Ca6Au3N in P2_1/c | DFT (r2SCAN) | E_form: -0.77 eV/atom
Ni8ZnGe2 in C2/m | DFT (r2SCAN) | calculated E_g: 0.00 eV
K2Mg5Pb3 in I4/mmm | DFT (r2SCAN) | nearest-neighbour Mg–Pb distance: 2.93 angstrom | first-neighbor distance r(Mg–Mg): 3.14 angstrom | nearest-neighbour K–Pb distance: 3.76 angstrom
MnIn(BF4)F2 in C2 | r2SCAN+U | opposite-spin valence band edge below the VBM: 0.24 eV | opposite-spin conduction band edge above the CBM: 0.03 eV